Calculated properties

formula & symmetry & system & theory & remark & result & measured \\
\hline
chalcopyrite SnMgAs$_2$ & - & (110) facet, t$_{film}$ = 10.8 Å & DFT-PBEsol & - & ionization potential 5.18 eV & - \\
Zn$_3$Cd$_2$S$_4$Se & Cm, no. 8 & neutral zinc-on-cadmium antisite (site 2 of 2), 30-atom supercell & DFT-PBE & - & mean outward shift of the defect site's first shell of neighbours -0.160 Å; largest shift of a host atom 0.211 Å & - \\
zinc-blende MgO & - & (110) facet, t$_{film}$ = 8.2 Å & rigid-ion Morse (force field) & - & surface energy 1.28 J/m² & MgO (Fm-3m): mean surface energy = 1 J/m² (298 K, in vacuum or inert gas) \\
WVS2Se2 & P-6m2 & Va_Se[0], 24-atom simulation cell & DFT (LDA) & doubtful: the average over energy may be far from the value at the Fermi level itself, and can even change the other way & density of states within about 0.4 eV of the Fermi level 0.493 states/eV per atom & - \\